With r2SCAN, we obtain for NiPS (P213) (remark: metallic, and in good metals electrons carry most of the heat) a Pugh ratio (K/G) of 1.72, a compressional wave velocity of 6.69 km s⁻¹, a speed of sound (transverse waves) of 3.83 km s⁻¹, an average elastic wave velocity v_m of 4.25 km s⁻¹, a T_D of 523 K and an amorphous limit of the lattice thermal conductivity of 1.4 W/(m K).

Calculations on YLa4N4 (C2/m) with r2SCAN (remark: metallic, and in good metals electrons carry most of the heat) yield a Pugh ratio (K/G) of 1.43, a compressional wave velocity of 4.81 km s⁻¹, a speed of sound (transverse waves) of 2.90 km s⁻¹, an average elastic wave velocity v_m of 3.20 km s⁻¹, a T_D of 353 K and an amorphous limit of the lattice thermal conductivity of 0.81 W/(m K).

With r2SCAN, we obtain for Rh3Zr2Hf (Immm) (remark: metallic, and in good metals electrons carry most of the heat) a Pugh ratio (K/G) of 2.86, a compressional wave velocity of 5.02 km s⁻¹, a speed of sound (transverse waves) of 2.45 km s⁻¹, an average elastic wave velocity v_m of 2.76 km s⁻¹, a T_D of 314 K and an amorphous limit of the lattice thermal conductivity of 0.81 W/(m K).

Calculations on Ti6NiP2 (P-62m) with r2SCAN (remark: metallic, and in good metals electrons carry most of the heat) yield a Pugh ratio (K/G) of 1.73, a compressional wave velocity of 7.44 km s⁻¹, a speed of sound (transverse waves) of 4.26 km s⁻¹, an average elastic wave velocity v_m of 4.73 km s⁻¹, a T_D of 574 K and an amorphous limit of the lattice thermal conductivity of 1.5 W/(m K).